DFT results

[PBEsol on r2SCAN+rVV10 geometries] free-standing (1̄11) slab of monoclinic (P21/c) ZrO₂ with 6 cation layers, bare, doped with 1 Ce for Zr per 44 Å² cell, dopants in the second cation layer (remark: not checked against measurements): Ce incorporation energy per Ce (fluorite CeO₂ in, monoclinic ZrO₂ out) = 0.727 eV per Ce, doping-induced change in the vacuum level difference (dopant-side surface minus opposite surface) = -0.02 eV